According to DFT (r2SCAN), CLa<sub>6</sub>S<sub>5</sub> (C2/m, No. 12) has a shear modulus of 46.5 GPa, a Young's modulus of 118 GPa, a Poisson ratio of 0.27, a density of 5.58 g/cm³, a hydrostatic bulk modulus of 83.8 GPa and a universal anisotropy index of 1.2.

At the r2SCAN+U level, Ba<sub>2</sub>F<sub>11</sub>Mn<sub>2</sub> (P3<sub>2</sub>, No. 145) shows a shear modulus of 19.6 GPa, a Young's modulus of 50.6 GPa, a Poisson ratio of 0.29, a density of 4.47 g/cm³, a hydrostatic bulk modulus of 39.9 GPa and a universal anisotropy index of 0.15.

At the DFT (r2SCAN) level, ZrPd2 (I4/mmm) shows a shear modulus of 31.0 GPa, a Young's modulus of 87.4 GPa, a Poisson ratio of 0.41, a density of 9.80 g/cm³, a hydrostatic bulk modulus of 161 GPa and a universal anisotropy index of 42.

At the DFT (r2SCAN) level, BiO<sub>8</sub>Sr<sub>6</sub> (Fm-3m, No. 225) shows a shear modulus of 51.0 GPa, a Young's modulus of 128 GPa, a Poisson ratio of 0.25, a density of 5.33 g/cm³, a hydrostatic bulk modulus of 85.7 GPa and a universal anisotropy index of 0.03.

At the DFT (r2SCAN) level, Ga<sub>4</sub>Nb<sub>3</sub>Zr<sub>2</sub> (P2<sub>1</sub>/c, No. 14) shows a shear modulus of 88.4 GPa, a Young's modulus of 222 GPa, a Poisson ratio of 0.25, a density of 7.64 g/cm³, a hydrostatic bulk modulus of 150 GPa and a universal anisotropy index of 0.06.

According to DFT (r2SCAN), GaGe<sub>2</sub>Hf<sub>3</sub>Ir<sub>3</sub> (P-62m, No. 189) has a shear modulus of 102 GPa, a Young's modulus of 263 GPa, a Poisson ratio of 0.29, a density of 15 g/cm³, a hydrostatic bulk modulus of 212 GPa and a universal anisotropy index of 0.04.

According to DFT (r2SCAN), AgGa<sub>4</sub>PdY<sub>2</sub> (Amm2, No. 38) has a shear modulus of 57.6 GPa, a Young's modulus of 144 GPa, a Poisson ratio of 0.25, a density of 7.43 g/cm³, a hydrostatic bulk modulus of 97.1 GPa and a universal anisotropy index of 0.29.

According to r2SCAN+rVV10, C<sub>5</sub>H<sub>4</sub>CdN<sub>10</sub> (P-1, No. 2) has a shear modulus of 6.8 GPa, a Young's modulus of 17.7 GPa, a Poisson ratio of 0.31, a density of 2.37 g/cm³, a hydrostatic bulk modulus of 15.1 GPa and a universal anisotropy index of 1.6.